{"compound": "Pd3Si4", "space_group": "C2/m", "method": "r²SCAN", "shortest center-to-vertex distance in the Si coordination polyhedron [Å]": 2.332, "maximum distance from Si to its first-shell neighbors [Å]": 2.778}
{"compound": "C2Si5Sn3", "space_group": "Cm", "system": "uniaxially strained by +2% along [010]", "method": "r²SCAN", "remark": "doubtful: the k-mesh, or the interpolation on it, may be too coarse", "shortest center-to-vertex distance in the Si coordination polyhedron [Å]": 1.786, "maximum distance from Si to its first-shell neighbors [Å]": 2.849, "⟨ε⊥⟩ [%]": -0.625}